{"formula": "reaction Ru(cymene)(tmm)* + O* → Ru(cyclo[C(C(CH3)2)CHCHC(CH3)CHCH])(tmm)* + OH* on Ru(0001) precovered with 5.0 O per nm²", "case": "1.59 nm² cell, cymene: p-cymene, tmm: trimethylenemethane", "xc": "rev-vdW-DF2", "remark": "this method missed its lab check on clean surfaces' barriers", "activation barrier from the separately adsorbed reactants [eV]": 1.48}
{"formula": "the gas-phase insertion Ni(tmeda)Cl2 + SiF2 → Ni(SiClF2)(tmeda)Cl", "case": "tmeda: tetramethylethylenediamine", "xc": "PBE0-D3(BJ)//ωB97X-D3(BJ)", "remark": "the same calculation in ωB97M-V missed its lab check on activation energies; spin-contaminated", "activation enthalpy at 298 K (from separated reactants, singlet path) [kJ/mol]": 13.1}
{"formula": "clean diamond(001)-(2×1) surface", "case": "neutral Si atom on C's site, 1.01 nm² cell", "xc": "r2SCAN+rVV10", "remark": "its electronic state is in doubt", "Bader charge of the Si atom (in the third atomic layer (between the dimer rows)) [e]": 3.04}
{"formula": "clean RuAl(110) surface", "case": "ordered monolayer of the phosphonic acid C4H11O3P (R-PO(OH)2 → RPO3H* + ½ H2, R = butyl), 3.19 molecules per nm², 2 per cell", "xc": "rev-vdW-DF2", "remark": "not checked against measurements; r2SCAN+rVV10's magnetism here may be an artefact", "reaction energy per molecule (from the uncoated surface and the gas, negative if favourable) [eV]": -2.26, "reaction energy per area (from the uncoated surface and the gas, negative if favourable) [eV/nm²]": -7.2, "work function of the uncoated surface [eV]": 4.96}
{"formula": "wurtzite AlN", "sg": "P63mc", "case": "Hf on Al's site, charge 0, spin 1/2, about Cs symmetry, nucleus: N with 3 Al at 1.87 to 1.90 Å and 1 Hf at 2.10 Å, 2.1 Å from the atom with the most spin", "xc": "HSE06", "quadrupole coupling eQVzz/h of ¹⁴N [MHz]": -0.62, "field-gradient asymmetry η": 0.79, "net spin on the atom (in its Voronoi cell) [electrons]": 0.049, "net s spin on the atom (in its PAW sphere) [electrons]": 0.001, "net p spin on the atom (in its PAW sphere) [electrons]": 0.009}
{"formula": "SiMe4 adsorbed on bare GaAs(110)", "case": "coverage 0.74 per nm², intact", "xc": "r2SCAN+rVV10", "net Bader charge on the adsorbate [e]": -0.02, "vacuum level shift on adsorption [eV]": -0.29}
{"formula": "monoclinic zirconium oxide", "sg": "P2_1/c", "case": "Ta_Zr–Al_Zr center, charge +1, spin 1/2, about C1 symmetry, nucleus: Ta with 7 O at 1.95 to 2.26 Å, part of the defect, 4.04 Å from the atom with the most spin", "xc": "r2SCAN on HSE06 geometries", "remark": "transition-metal guests' couplings missed their lab check; a lower, rearranged state exists; the isotropic part lacks core polarization; in a test radical the isotropic part was over 25% off the all-electron value", "axial ¹⁸¹Ta hyperfine coupling b (A∥ = a + 2b) [MHz]": 0.27}
{"formula": "Cl-doped amorphous Ga-Zn-O (one Cl_O, Ga:Zn = 2:1)", "xc": "DD-PBE0", "remark": "a learned potential made the glass; not checked against measurements; a lower hop is often missed; one hop doesn't show how mobile it is", "standard deviation over sites of the lowest single-hop barrier (charge +1, Cl moves to another place) [eV]": 0.89}
{"formula": "dissociation of adsorbed CH3CH2I into adsorbed CH2CH2I and H on Ir(111) with 1.9 preadsorbed Cp ligands per nm²", "case": "1.61 nm² cell", "xc": "harmonic transition-state theory on RPBE//rev-vdW-DF2", "remark": "the layer has a lower arrangement that the search missed; further bonds break past the saddle; the reactant is unbound in this method, so this means little", "log10 of the forward rate constant in s⁻¹ (200 °C)": 9.2, "log10 of the forward rate constant in s⁻¹ (300 °C)": 9.8, "log10 of the forward rate constant in s⁻¹ (400 °C)": 10.3}
{"formula": "diamond cubic silicon", "sg": "Fd-3m", "case": "Cu_i, charge 0, spin 1/2, about Td symmetry", "xc": "DD-PBE0 on HSE06 geometries", "remark": "probably depends on the cell's size", "net spin on all the Cu atoms [electrons]": 0.10, "net spin on all the Si atoms [electrons]": 0.90}
{"formula": "ordered In0.5Ga0.5As", "case": "As primary knock-on atom (PKA), CuAu-ordered zinc blende structure, bonded to 2 Ga and 2 In, 144-atom cell at 0 K, kicked along [1 -0.03 0.14], 47° from pointing at a bonded neighbour, on a line that passes 1.8 Å from the Ga atom 4.5 Å ahead, one trajectory after a recoil of 11.9 eV", "xc": "r2SCAN molecular dynamics", "kinetic energy of the struck atom (at 7.1 fs) [eV]": 11.16, "kinetic energy of the struck atom (at 9.2 fs) [eV]": 10.69, "kinetic energy of the struck atom (at 13.54 fs) [eV]": 9.52, "kinetic energy of the struck atom (at 18.17 fs) [eV]": 8.19, "kinetic energy of the struck atom (at 28.57 fs) [eV]": 6.07, "kinetic energy of the struck atom (at 40.49 fs) [eV]": 4.78}
{"formula": "SiHCl2 adsorbed on the Cp-precovered, Co/Si-terminated CoSi(100) surface (1.9 Cp/nm²)", "case": "1.56 nm² cell", "xc": "optB88-vdW//rev-vdW-DF2", "remark": "the same calculation in rev-vdW-DF2 missed its lab check on clean surfaces", "formation energy (against HCl(g), SiH4(g) and H2(g)) [eV]": -3.15}